Calculations on a neutral Sc-on-Zn antisite in ZnNbSc2 (space group P4/mmm) (32 atoms per supercell, pure elements as reference) with PET-OMat-S (machine-learned potential) yield an E_form of 1.72 eV.
Calculations on Mo4Pd7Pt (space group C2) with PBEsol yield a formation enthalpy of -0.18 eV/atom.
Calculations on a neutral Cs vacancy (next to 3 Br and 3 Cl) in Cs3ClBr2 (space group P-3m1) (periodic cell with 24 atoms) with r2SCAN+D3(BJ) yield a computed largest gap near EF of 5.190 eV and a computed occupied-unoccupied gap of 0.000 eV.
Calculations on Sn4CuPd2 (space group R-3m) with PBEsol yield a mean atomic volume of 20.4 Å3/atom.
With PBEsol, we obtain for the (110) facet of MoCuO4 (space group Cmcm) (14.4 Å thick layer) a largest atomic spin magnetic moment of 0.693 Bohr magnetons.
With optB88-vdW, we obtain for La substituting for Y in Y2RuAgC (space group P4/mmm) (1 in 12) a density of states within about 0.4 eV of the Fermi energy of 0.464 states/eV per atom.
Calculations on the (100) facet of GaIn2P2As (space group I-4m2) (6.1 Å thick layer) with LDA yield an electron affinity of 4.89 eV.
Calculations on Au on the Pt site in PtCo2Ti (space group P4/mmm) (doped with 25% gold) with WC yield a density of states within about 0.4 eV of the Fermi energy of 0.879 states/eV per atom, a spin polarisation near the Fermi level of -58.55 %, a net μ_spin per cell of 6.131 Bohr magnetons and a largest atomic spin magnetic moment of 0.966 Bohr magnetons.